DFT results

According to transition-state theory on rev-vdW-DF2//r²SCAN+rVV10, the reaction O-SiH2(NEt2)* + H2O → O-SiH2(OH)* + HNEt2 (co-reactant's ligand exchange; following O-H* + SiH2(NEt2)2 → O-SiH2(NEt2)* + HNEt2; the grafted Si is bonded to one O of the surface) on hydroxylated monoclinic HfO2(-111), with 2.3 terminal OH and 2.3 bridging OH per nm² (1.31 nm² cell) (remark: r2SCAN+rVV10 missed its lab check on barriers; a higher saddle may lie on the way; the barrier may be largely the molecule's release from another site) has a log10(rate/s⁻¹) per free site from the gas at 1 Torr, 300 °C of 4.6, a log10(rate/s⁻¹) per free site from the gas at 1 Torr, 400 °C of 4.1, a lg(k/s⁻¹), adsorbed state → TS, at 100 °C of 3.5, a lg(k/s⁻¹), adsorbed state → TS, at 200 °C of 5.6, a lg(k/s⁻¹), adsorbed state → TS, at 300 °C of 6.9 and a lg(k/s⁻¹), adsorbed state → TS, at 400 °C of 7.9. At the r²SCAN+rVV10 level, an antipolar o-Hf0.5Zr0.5O2 (100) film (Pbca, freestanding, 6 cation layers thick) (indexed on a 10.0 × 5.2 × 5.1 Å cell, Hf and Zr in alternate planes, with 2 × (O added as a peroxide) on each face per 27 Å² cell) (remark: not checked against measurements) shows a ⟨d_bond⟩ in cation layer 1 from the surface (both faces averaged) of 2.106 angstrom, a ⟨d_bond⟩ in cation layer 2 from the surface (both faces averaged) of 2.138 angstrom and a ⟨d_bond⟩ in cation layer 3 from the surface (both faces averaged) of 2.140 angstrom. According to HSE06-D3(BJ)//r²SCAN+rVV10 with a ωB97M-V cluster correction, the reaction I* + H* → HI(g) (recombinative desorption) at the two atoms of one dimer (Ge-I and Sn-H) on otherwise Cl-covered Ge(001)-2×1 (2.56 nm² cell) (remark: r2SCAN+rVV10 missed its lab check on barriers) has a reaction barrier of 1.50 eV, an Eb,rev referenced to the adsorbed products of 0.41 eV and an overall reaction barrier, maximum energy rise from any state to a subsequent state, including product desorption of 1.94 eV. According to PBEsol on HSE06 geometries, the Al_Ti–H_i complex in rutile titanium(IV) oxide (P4_2/mnm) (charge +1, spin 1/2, about C1 symmetry, nucleus: O with 2 Ti at 1.85 to 2.06 Å and 1 Al at 1.95 Å, 2.68 Å from the atom with the most spin) (remark: the sign means little, as η is near 1) has a nuclear quadrupole coupling constant of ¹⁷O of -1.60 MHz. At the RPBE//rev-vdW-DF2 level, AlH(CH3)Cl adsorbed on the Al/Ru-terminated RuAl(110) surface (remark: the same calculation in rev-vdW-DF2 missed its lab check) shows an adsorption energy (negative values indicate binding) of -2.11 eV and a ΔE_form (ref. Al(s), CH4(g), HCl(g), H2(g)) of -2.10 eV. According to rev-vdW-DF2, adsorbed P on the stepped (211) face of Rh (1.4 P atoms/nm², most stable site) has a Δz of P from the topmost clean-surface atoms (positive outward) of 0.41 angstrom, a distance between P and the closest Rh atom of 2.32 angstrom and a QTAIM charge of P of 0.05 e. According to optB86b-vdW on r²SCAN geometries, K_Mo in orthorhombic molybdenum mononitride (Pnma) (rich limits set by the pure elements or spontaneous vacancies, ignoring other compounds) (remark: not checked against measurements; the perfect host can distort, which makes this less sure) has a K impurity formation energy in the Mo-rich limit, referenced to bulk K of 4.02 eV and a K impurity formation energy in the N-rich limit, referenced to bulk K of 2.94 eV. At the LAK on r²SCAN geometries level, an O atom (bonded to 3 Ga; 2.53 Å from the defect) at interstitial H (charge +1; as a hydroxyl; nearest metals Ga at 2.5 Å, Ga at 2.5 Å, Ga at 2.8 Å, Ga at 2.8 Å and In at 3.0 Å) in amorphous In-Ga-Zn oxide (In:Ga:Zn = 1:4:1) (remark: such values missed their lab check; a learned potential made the glass) shows a ¹⁷O quadrupolar coupling constant C_Q of 5.22 MHz. According to LAK, tetragonal Cu2LaSi2 (I4/mmm) (remark: not checked against measurements) has a product of bulk resistivity and electron mean free path for current along a, with constant mean free path of 16.5 ×10⁻¹⁶ Ω m², a ρ₀λ product along c (constant mean free path approximation) of 13.9 ×10⁻¹⁶ Ω m² and a direction-averaged ρ₀λ product (constant mean free path approximation) of 15.5 ×10⁻¹⁶ Ω m². At the HSE06 ΔSCF on r²SCAN+rVV10 geometries level, a surface O atom (bonded to 2 Al, and to Zn of the adsorbate; level with the adsorbate-free surface's top heavy atom; one of 2 alike) beside the adsorbed product of the step O-H* + O-ZnEt* → (O)2Zn* + C2H6 (earlier: ZnEt2 binds at O-H and loses Et as C2H6) on (0001)-oriented α-Al2O3 with its surface hydroxylated to 15.3 bridging OH per nm² (coverage 0.73 per nm²) (remark: its lab check passed, but had no case like this; the product may have lower forms) shows a binding energy Eb of the oxygen 1s level with respect to the vacuum level of the surface without adsorbates (calibrated to one measured line) of 533.66 eV and an O 1s chemical shift referenced to the substrate's own O 1s line of -0.49 eV. At the RPBE on r²SCAN geometries level, Mg solute in cubic zirconium(III) nitride (Fm-3m) (rich limits set by the pure elements or spontaneous vacancies, ignoring other compounds) (remark: the same calculation in r2SCAN missed its lab check) shows a Zr-rich equilibrium activation enthalpy of diffusion via V_Zr, with its most stable site as the zero of energy of 5.78 eV and a Q (V_Zr mechanism, equilibrium, N-rich, from the most stable site) of 3.81 eV. At the r²SCAN level, a Ga atom (bonded to 4 O; 2.51 Å from the defect) at interstitial H (charge -1; as H on metal; nearest metals Ga at 1.8 Å, In at 1.9 Å, Ga at 2.5 Å, Ga at 2.9 Å and Ga at 3.1 Å) in amorphous In-Ga oxide (In:Ga = 2:1) (remark: such values missed their lab check; a learned potential made the glass; usually not the lowest form at this charge) shows a ⁷¹Ga quadrupole coupling C_Q (eQV_zz/h) of -10.6 MHz and an electric field gradient asymmetry parameter of 0.23. According to r²SCAN with HSE06 band edges, Pt_i in gallium monophosphide (remark: a lower state may be missing; a further charge may be stable) has a minimum stable charge state of 0.00 e. At the r²SCAN ΔSCF level, Re_Ga in beta-gallium sesquioxide (charge +4, on the Ga site with 4 O at 1.84 to 1.87 Å, atom: O with 1 Re at 1.75 Å, 1.7 Å from the defect) (remark: such values missed their lab check; less sure, as charge may have moved towards the hole) shows an O 1s core-level shift relative to the same site in the perfect crystal of 3.14 eV, an O 1s core-level shift with respect to the site-averaged pristine bulk value of 2.91 eV and a final-state relaxation contribution to the O 1s BE shift from the perfect-lattice value at the same site of -0.91 eV. At the GGA-PBEsol level, the band of the O-H stretch of hydrogen-bonded OH bonded to Si (2 modes per cell) at the reacting site before the step Hf-O-H* + AlMe3 → Hf-O-AlMe2* + CH4 (earlier: HfCl4 binds at O-H and loses Cl as HCl, then H2O replaces the grafted group's Cl with OH, releasing HCl (three times)) on hydroxylated α-cristobalite SiO2(101) (single silanols, 4.9 OH/nm²) (1.6 nm² cell) (remark: not checked against measurements) shows an IR intensity per cell with the field normal to the surface of 540 km/mol. At the r²SCAN+rVV10 level, clean GaN(10-10) with adsorbed HCOOH (coverage 1.01 per nm², intact) (remark: not checked against measurements; at best metastable, as a reacted form is lower in r2SCAN+rVV10) shows an E_ads (negative for stable adsorption) of -1.79 eV. At the HSE06 ΔSCF level, an added O atom (bonded to 3 Hf at 2.13 to 2.23 Å; 2.8 Å into the amorphous HfO2 from the interface) at interstitial O (charge 0; 2.8 Å into the amorphous HfO2 from the interface) in a stack of all-amorphous HfO2-on-In3GaZn2O8 stack (remark: atoms' shifts narrowly missed their lab check; one small model of the interface; includes a wider rearrangement of the stack; atoms move off their sites) shows a core-level shift (CLS) of O 1s from its mean binding energy inside the pristine (defect-free) amorphous HfO2 of -0.16 eV. At the r²SCAN on HSE06 geometries level, F on O's site next to interstitial F in monoclinic ZrO2 (P21/c) (charge +1, spin 1/2, on the O site with 3 Zr at a mean 2.09 Å, about C1 symmetry, nucleus: Zr with 7 O at 2.06 to 2.27 Å, 2.16 Å from the atom with the most spin) (remark: the isotropic part is numerically unsure by about 3 MHz; the isotropic part lacks core polarization; in a test radical the isotropic part was over 25% off the all-electron value) shows an isotropic hyperfine parameter a for zirconium-91 of 9.80 MHz. According to HSE06, interstitial H in amorphous In-Ga-Zn oxide (In:Ga:Zn = 4:1:1) (174-atom sample no. 6, Fermi level at the conduction band minimum, against ½H2) (remark: a learned potential made the glass; the activation energy is too high, to judge by measurements) has an E_form,min + E_mig (long-range), charge +1 of -0.17 eV. At the LDA on r²SCAN+rVV10 geometries level, a zero-bias junction of FE HfO2(001) (Pca2_1) with Ti-terminated TiN(111) on both sides (8 cation planes thick, rock-salt TiN strained to fit the film, abrupt single-domain model, polarization counted from cubic fluorite, with 1 O added for each outermost cation at its top interface, polarized away from the top interface) (remark: not checked against measurements) shows an E⊥ in the film (normal to the film plane, negative if opposing P) of -1.3 MV/cm. At the RPBE on r²SCAN geometries level, Sc diffusing by the vacancy mechanism in cubic cobalt disilicide (Fm-3m) (starting from Sc on Co's site and a vacancy of Co, whose lowest pair has Sc moved to Si's site) (remark: the same calculation in r2SCAN missed its lab check) shows a Q at fixed vacancy concentration of 0.61 eV. According to HSE06 on r²SCAN+rVV10 geometries, Al0.67Sc0.33N in the NaCl (B1) structure containing 2.08% zinc and 2.08% titanium on the metal sites (stress-free, one quasi-random Al30Sc16TiZnN48 cell) (remark: the same calculation in r2SCAN+rVV10 missed its lab check) has a total energy difference with respect to the wurtzite phase of 109.0 meV per formula unit. At the PBE0-D3(BJ)/SMD//B3LYP-D4 with no outer waters level, the aqueous conversion of [Ga(CH2N5)(CH3N5)(OH)2(H2O)] (trigonal bipyramidal, singlet, ligand bound by 2 ring N, protonated at ring N) to [Ga(CH3N5)2(OH)3] (trigonal bipyramidal, singlet, ligand bound by 2 ring N, protonated at ring N ×2) (balanced by liquid water; ligand, in any protonation state: 5-aminotetrazolate) (remark: not checked against measurements) shows a ΔG° at 25 °C of 3.5 kJ/mol. According to GGA-PBEsol, anatase TiO2 co-doped with 1 Ga and 1 P on Ti sites per 16 formula units (lowest arrangement found, stress-free) (remark: the same calculation in r2SCAN+rVV10 missed its lab check; the rutile cell can't hold a distortion that may lower it; these methods wrongly put other TiO2 phases below rutile) has a total-energy difference (this phase minus rutile) of -56.7 meV per formula unit. According to LC-ωPBE-D3(BJ)/SMD//B3LYP-D4, the aqueous cleavage of the Zr-O bond of Zr(OH)3-OZr(OH)3 (a cluster model of ZrO2) by acetic acid (3 further explicit waters, etchant at 1 mol/L, a path on which the metal first binds the new group) (remark: this method missed its lab check; includes the metal's uptake of water; the metal may hold too few waters; forms with a further bridge, which can be much lower, were left out) has a relative Gibbs energy of the pre-reactive complex (25 °C, separated reactants as zero) of -63.4 kJ/mol, a ΔG‡(TS1) vs. separated reactants (Zr–O formation + H transfer, 25 °C) of -57.3 kJ/mol, a G(first intermediate) − G(separated reactants) at 25 °C (intermediate with the bond intact and a new non-water group on the metal) of -114.7 kJ/mol, a ΔG(IM2) relative to isolated reactants (bond unbroken, new metal-bound group other than H₂O, T = 25 °C) of -77.6 kJ/mol, a Gibbs energy ΔG of the Zr–O bond-breaking transition state TS3 at 25 °C referenced to infinitely separated reactants of -66.2 kJ/mol and a G(product complex) − G(separated reactants) at 25 °C of -74.4 kJ/mol. According to BEEF-vdW on rescaled rev-vdW-DF2 geometries, one Zn atom replacing an Ti atom in the topmost plane of the C54-TiSi2(131) surface terminated by both Si and Ti (axes a < b < c) (remark: the same calculation in rev-vdW-DF2 missed its lab check on pure metals) has a reaction energy ΔE for host + Zn(s) → Zn-substituted host + Ti(s) of 1.07 eV and an E_seg (vs. equivalent site 4.6 Å deep, negative when this site is preferred) of -2.08 eV. According to r²SCAN, a Zn atom (bonded to 5 O; 3.67 Å from the defect) at an O vacancy (charge +2; the missing O was bonded to 1 In and 3 Zn; nearest metals Zn at 2.4 Å, Zn at 2.5 Å, Zn at 2.7 Å, Zn at 3.1 Å and In at 3.1 Å) in a-In-Zn-O (cation ratio In:Zn = 1:5) (remark: not checked against measurements; a learned potential made the glass; includes a lasting rearrangement of the glass; without the cell's charged background, about 0.2 eV higher per unit of positive charge; with the core hole its sign may differ) has a Zn 1s XPS binding energy shift (initial-state approximation) referenced to the mean of all Zn sites in the defect-free film of -0.18 eV and a defect-induced initial-state shift in the Zn 1s binding energy of the same atom of 0.19 eV. At the DD-r²SCAN level, the As_Si–Te_Si complex in elemental silicon (in its lowest form at each charge) shows a P_min (q = +1, EF at VBM), lowest principal value of the elastic dipole tensor Pij (P > 0 for expansion) of 6.8 eV, a P2 (principal elastic dipole components ordered P1 ≤ P2 ≤ P3, positive = expansive), q = +1, EF = E_VBM of 6.8 eV and a largest principal value of the elastic dipole tensor in charge state +1 with the Fermi level at the VBM (positive for lattice expansion) of 14.9 eV. At the B2GP-PLYP-D3(BJ)//ωB97X-D3(BJ) level, the gas-phase dissociation PMe2(tBu) → PMe2 + tBu (remark: not checked against measurements) shows a bond dissociation energy at 0 K of 2.73 eV. According to transition-state theory on r²SCAN on r²SCAN+rVV10 geometries, one He atom in TiSi2O6 in the amorphous state (remark: not checked against measurements; a learned potential made the glass; uncertain by an order of magnitude or more; a real film may be far more permeable) has a log10 of the permeation coefficient in mol/(m·s·Pa) (low-pressure limit, 25 °C, median of 5 cells) of -18.6, a log10 of the permeation coefficient in mol/(m·s·Pa) (low-pressure limit, 200 °C, median of 5 cells) of -16.5, a log10 of the permeation coefficient in mol/(m·s·Pa) (low-pressure limit, 400 °C, median of 5 cells) of -15.5 and a log10 of the permeation coefficient in mol/(m·s·Pa) (low-pressure limit, 900 °C, median of 5 cells) of -14.4. According to r²SCAN, Zn2SnO4 (P4122), with 6.25% of Zn replaced by Ta (1.5 × 10^21 cm^-3) (periodic array of neutral dopants, site beside 6 O, at the undoped r2SCAN lattice, site symmetry 1, no spin-orbit coupling) (remark: not checked against measurements; its carriers are neither clearly free nor bound) has an average minority-spin Ta d-level energy in the conduction band above the valence-band edge of 4.73 eV, a bottom of the minority-spin Ta d level in the conduction band above the valence band edge of 4.25 eV, an upper band edge of the Ta d level (minority spin) in the CB above the VB edge of 5.51 eV, an electron filling of the minority-spin tantalum d level within the conduction band of 0.0 % and a fraction of the minority-spin Ta d conduction-band state localized on Ta of 52 %. At the optB88-vdW//rev-vdW-DF2 level, the surface reaction HCOOH_ads → HCO_ads + OH_ads on Ru(10-15) with an O precoverage of 8.9 × 10¹⁴ atoms/cm² (1.35 nm² cell) (remark: the same calculation in rev-vdW-DF2 missed its lab check on clean surfaces' barriers; the barrier may be too high, as the path starts above the reactants' lowest state; the layer rearranges into a higher form than its reference, and a lower one may exist; the search may have missed a lower arrangement of the layer; any barrier to entering the layer is left out) shows a transition-state energy referenced to the vapor-phase reactant of 0.21 eV.